Computed values

ScTaO4 (P-4m2), at a pressure of 9 GPa
functional: DFT-PBEsol
V/N: 10 Å^3/atom